Simulation summary

We ran HSE06 on r2SCAN+rVV10 geometries on polar orthorhombic (Pca21) ZrO2 with Lu on 12.5% of the cation sites and Nb on 12.5% of the cation sites (stress-free, one quasi-random Zr24Lu4Nb4O64 cell, uniform polarization reversal with oxygen crossing the cation planes, through Pbcm) (remark: not checked against measurements) and found that its ferroelectric switching energy barrier is 152.0 meV per formula unit.

We ran r2SCAN+rVV10 on zinc- and silicon-codoped wurtzite AlN, with 25% and 25% of cation sites occupied, respectively (stress-free, one quasi-random Al24Zn12Si12N48 cell, uniform polarization reversal through the layered hexagonal structure) (remark: not checked against measurements) and found that its ferroelectric switching energy barrier is 392.5 meV per formula unit, its energy of the switched state relative to the initial state, with the dopant sites unchanged is 10.5 meV per formula unit and its c-axis spontaneous polarization, half the polarization change on switching is 139.6 μC/cm2.

We ran DFT-r2SCAN on yttrium-doped wurtzite GaN (33.3% of cation sites) ((0001) film at -3% biaxial strain, one quasi-random Ga32Y16N48 cell, lowest unconstrained path found for polarization reversal in 48 formula units) (remark: not checked against measurements) and found that its ferroelectric switching energy barrier is 42.6 meV per formula unit.

When polar orthorhombic (Pca21) ZrO$_{2}$ with 12.5% Ce on the cation sites, the dopants clustered on neighbouring sites (stress-free, Zr28Ce4O64 cell, uniform polarization reversal through the tetragonal structure) is calculated with r2SCAN+rVV10 (remark: not checked against measurements), the ferroelectric switching energy barrier is 21.6 meV per formula unit, the energy of the switched state relative to the initial state, with the dopant sites unchanged is 0.0 meV per formula unit and the c-axis spontaneous polarization, half the polarization change on switching is 47.0 μC/cm2.